Q: What does r²SCAN+rVV10 give for PtAsS4 (space group C2/m) (at 300 K)?
A: The median heat-carrier MFP is 28 nm, the median heat-carrier speed is 2.8 km/s and the median phonon lifetime (heat-carrying modes) is 9.1 ps.

Q: What does r2SCAN meta-GGA give for Sr5(PO4)3F (space group P63/m) (at 300 K)?
A: The median heat-carrier MFP is 19 nm, the median heat-carrier speed is 3.0 km/s and the median phonon lifetime (heat-carrying modes) is 6.4 ps.

Q: What does r²SCAN+rVV10 give for Na2ZnBr4 (space group No. 62) (T/K = 300)?
A: The median heat-carrier MFP is 14 nm, the median heat-carrier speed is 1.3 km/s and the median phonon lifetime (heat-carrying modes) is 10 ps.

Q: What does r2SCAN meta-GGA give for HfZr2Ni4Sb4 (space group No. 121) (T/K = 300)?
A: The median heat-carrier MFP is 74 nm, the median heat-carrier speed is 2.7 km/s and the median phonon lifetime (heat-carrying modes) is 22 ps.

Q: What does r²SCAN+rVV10 give for BaYAgSe2S (space group No. 63) (T/K = 600)?
A: The median heat-carrier MFP is 14 nm, the median heat-carrier speed is 2.0 km/s and the median phonon lifetime (heat-carrying modes) is 6.3 ps.

Task: estimate the r2SCAN meta-GGA result for GaCr3HfSe8 (space group R3m) (at 600 K).
Answer: median heat-carrier MFP 67 nm, median heat-carrier speed 2.2 km/s and median phonon lifetime (heat-carrying modes) 27 ps

Task: estimate the r2SCAN meta-GGA result for Ba3AlHO4 (space group No. 62) (T/K = 300).
Answer: median heat-carrier MFP 27 nm, median heat-carrier speed 2.4 km/s and median phonon lifetime (heat-carrying modes) 9.1 ps

Task: estimate the r2SCAN meta-GGA result for Hf2FeNiBi2 (space group No. 122) (T/K = 300).
Answer: median heat-carrier MFP 47 nm, median heat-carrier speed 2.1 km/s and median phonon lifetime (heat-carrying modes) 20 ps

Q: What does r2SCAN meta-GGA give for ordered In1.5Al0.5O3 (space group No. 148) (T/K = 600)?
A: The median heat-carrier MFP is 54 nm, the median heat-carrier speed is 3.3 km/s and the median phonon lifetime (heat-carrying modes) is 13 ps.

Q: What does r²SCAN+U give for LaNiTeO6 (space group No. 5) (T/K = 300)?
A: The median heat-carrier MFP is 26 nm, the median heat-carrier speed is 3.0 km/s and the median phonon lifetime (heat-carrying modes) is 8.4 ps.

Task: estimate the r²SCAN+rVV10 result for Ba2Sn3S8 (space group No. 12) (T/K = 600).
Answer: median heat-carrier MFP 20 nm, median heat-carrier speed 2.2 km/s and median phonon lifetime (heat-carrying modes) 8.5 ps

Task: estimate the r2SCAN meta-GGA result for MgGa2GeN4 (space group No. 121) (T/K = 600).
Answer: median heat-carrier MFP 120 nm, median heat-carrier speed 4.5 km/s and median phonon lifetime (heat-carrying modes) 25 ps